First-principles data

TaPd$_2$Cu$_2$ (C2/m) / r²SCAN / partial DOS of Ta 5d states at E$_F$ per eV and Ta atom: 0.61 / partial DOS of Pd 4d states at E$_F$ per eV and Pd atom: 0.17 / partial DOS of Cu 3d states at E$_F$ per eV and Cu atom: 0.055
YScIrCu (F$\bar{4}$3m) / r²SCAN / E$_{form}$: -0.6 eV/atom
Ni5GeB (P4/mmm) / r²SCAN / avg. Bader vol. (Ni): 10.4 Å^3 / avg. Bader vol. (Ge): 12.2 Å^3 / avg. Bader vol. (B): 7.6 Å^3
La$_3$Ir$_2$Al$_4$ (C2/m) / r²SCAN / CIE 1976 lightness: 78 / CIELAB a*: 2 / CIELAB yellow-blue coordinate b*: 2 / C* (CIELAB color): 3
SrLaAgTeS$_2$ (Cmcm) / HSE / theoretical direct band gap: 1.85 eV / theoretical band gap with SOC: 1.78 eV / theoretical smallest direct gap including spin–orbit coupling (SOC): 1.78 eV
BaCaBi (P4/nmm) / r²SCAN+rVV10 / theoretical band gap with SOC: 0.00 eV
CrTe$_2$ (Cmce) / r²SCAN+rVV10 / site-resolved magnetic moment (Cr): 2.96 Bohr magnetons / site-resolved magnetic moment (Te): -0.19 Bohr magnetons
BaMg$_4$Ag$_2$Zn (R$\bar{3}$m) / r²SCAN / stiffness matrix element C$_{11}$: 82.8 GPa / stiffness matrix element C$_{12}$: 25.7 GPa / stiffness matrix element C$_{13}$: 17.0 GPa / stiffness matrix element C$_{33}$: 56.0 GPa / stiffness matrix element C$_{44}$: 19.6 GPa / stiffness matrix element C$_{14}$: -10.9 GPa